Calculated properties

low-density amorphous structure of InGaZnO₄ at 5.24 grams per cubic centimetre, Zn atom (neighbours O at 1.93, 1.94 and 2.06 Å; nearest metal Zn at 2.86 Å; 1.97 Å from the defect) at an O vacancy (charge +1; the missing O was bonded to 1 Ga and 2 Zn; nearest metals Ga at 1.8 Å, Zn at 2.0 Å, Zn at 2.2 Å, Zn at 3.0 Å and Ga at 3.6 Å); LAK on r²SCAN geometries (remark: a learned potential made the glass; this form is never the stable one in HSE06); local s spin magnetization inside the PAW sphere: 0.028 electrons; p-projected spin density integrated over the atomic PAW sphere: 0.030 electrons; l = 2 spin population in the atom's PAW augmentation sphere: 0.009 electrons